1. Cl-terminated Si(100)-(2×1), one Cl per dimer atom, etch step (*Si)SiCl3 → *SiCl + SiCl2(g) (SiCl2 leaving; once the site has reacted with 2 HCl), 1.18 nm² surface cell: r²SCAN+rVV10 (remark: includes the strain of a crowded layer) zero-point correction to the activation barrier -0.04 eV, zero-point correction to the reaction energy (to the separated products) -0.06 eV